Computed values

compound & system & method & bond length from Ni to the ligand's thiol S [Å] & shortest bond length from Ni to water [Å] & longest bond length from Ni to water [Å] \\
\hline
[Ni(CH3S)(H2O)5]⁺ in aqueous solution & octahedral, triplet, ligand bound by 1 thiol S; ligand, in any protonation state: methanethiolate & B3LYP-D4/C-PCM with no outer waters & 2.362 & 2.120 & 2.154 \\